zinc-blende SiGe [F-43m], vacancy of Ge next to interstitial O, an ordered alloy | HSE06 (remark: v_Ge–O_i can rearrange into a lower defect; shallow levels aren't counted) | highest charge state in which the defect is stable 0 e
SiSeS [C2/m], (100) face, outermost layer Se, subsurface S | r²SCAN+rVV10 | surface energy γ 0.12 J m⁻²
alpha-magnesium dihydride [P4$_{2}$/mnm], (110) face, outermost layer H, subsurface Mg$_{2}$H$_{2}$ | r2SCAN | surface energy γ 0.57 J m⁻²
YBa$_{4}$SbO$_{8}$ [Cmmm], (010) face, outermost layer O, subsurface Ba$_{2}$O | r2SCAN | surface energy γ 0.62 J m⁻²